## BaFeSbO₆ (P312, #149)
PBEsol+SOC results
largest atomic spin magnetic moment: 2.272 μ_B
highest atom-resolved orbital moment mL in absolute value: 0.002 μ_B